DFT results

PET-OMat-S+D3(BJ) (machine-learned potential) run on Sr4TeSe3 in R-3m, no. 166 finished: elastic constant C44 = 36.40 GPa, Poisson's ratio (Hill average) = 0.235, longitudinal speed of sound in a polycrystal = 4.065 km/s, transverse speed of sound in a polycrystal = 2.391 km/s, elastic Debye temperature = 249.7 K
r2SCAN+D3(BJ) run on CsRbScInO4 in P2/m, no. 10 finished: lowest optical phonon at the zone centre (negative if imaginary) = 63.60 cm⁻¹, mean electronic relative permittivity = 3.961, long-wavelength refractive index (mean over directions) = 1.990